First-principles data

otherwise H-terminated Si(111), reaction Ge2H6(g) → Ge2H5* + H* (dissociative adsorption) at two neighbouring top atoms (bare Si and bare Si), 1.15 nm² simulation cell by transition-state theory on r²SCAN+rVV10 (remark: this method missed its lab check on barriers) → log rate (base 10, s⁻¹ per free site) with the gas at 1 Torr as the initial state, at 400 °C 3.1, log rate (base 10, s⁻¹ per free site) with the gas at 1 Torr as the initial state, at 600 °C 2.7, log rate (base 10, s⁻¹ per free site) with the gas at 1 Torr as the initial state, at 800 °C 2.6, log rate (base 10, s⁻¹ per free site) with the gas at 1 Torr as the initial state, at 1000 °C 2.5, log10[k(400 °C)/s⁻¹], starting from the adsorbed state 11.5, log10[k(600 °C)/s⁻¹], starting from the adsorbed state 11.6
a-SiO2 with 4.1 F/nm², ligand transfer F* + SiCl2(CH3)2 → Cl* + SiFCl(CH3)2, which hands Cl to a top Si atom (originally bonded to 3 O and 1 F), in-plane supercell area: 1.45 nm2 by transition-state theory on HSE06-D3(BJ)//r²SCAN+rVV10 (remark: r2SCAN+rVV10 missed its lab check on barriers; one patch of a glass that a learned potential made) → lg(r/s⁻¹) per free surface site at 150 °C, starting from the gas at a pressure of 1 Torr -16.3, lg(r/s⁻¹) per free surface site at 250 °C, starting from the gas at a pressure of 1 Torr -13.2, lg(r/s⁻¹) per free surface site at 350 °C, starting from the gas at a pressure of 1 Torr -11.0, log10 of the kinetic constant in s⁻¹ for the adsorbed molecule passing over the barrier at 150 °C -11.6, log10 of the kinetic constant in s⁻¹ for the adsorbed molecule passing over the barrier at 250 °C -7.2, log10 of the kinetic constant in s⁻¹ for the adsorbed molecule passing over the barrier at 350 °C -4.2
otherwise H-terminated Si(001)-(2×1), reaction SiH3Cl(g) → SiH2Cl* + H* (dissociative adsorption; SiH2Cl goes to the Ge atom and H to the Si atom) at the two atoms of one dimer (bare Si and bare Ge), 2.36 nm² simulation cell by transition-state theory on r²SCAN+rVV10 (remark: this method missed its lab check on barriers) → log rate (base 10, s⁻¹ per free site) with the gas at 1 Torr as the initial state, at 400 °C 3.5, log rate (base 10, s⁻¹ per free site) with the gas at 1 Torr as the initial state, at 600 °C 3.2, log rate (base 10, s⁻¹ per free site) with the gas at 1 Torr as the initial state, at 800 °C 3.0, log rate (base 10, s⁻¹ per free site) with the gas at 1 Torr as the initial state, at 1000 °C 2.9, log10[k(400 °C)/s⁻¹], starting from the adsorbed state 11.2, log10[k(600 °C)/s⁻¹], starting from the adsorbed state 11.5